## orthorhombic Zn₃STe₂ (space group Cmc2₁)
HSE06 results
computed electronic band gap: 2.55 eV

## rhombohedral ZnPb₃S₃Se (space group R3m), using the SnPb₃S₃Se cell parameters
PBEsol results
remark: doubtful: a control may not isolate what it is meant to, or may not be quite as described; without LO-TO splitting
ω_max(Γ): 221 1/cm

## tetragonal Y₃RuZn₂ (space group P4/mmm)
PBEsol results
intrinsic resistivity at 300 K: 35.7 uOhm cm

## orthorhombic WMoRu₄Cu₂ (space group Amm2)
LAK results
mean density of states in a window of roughly ±0.2 eV centred on E_F: 0.845 states/eV per atom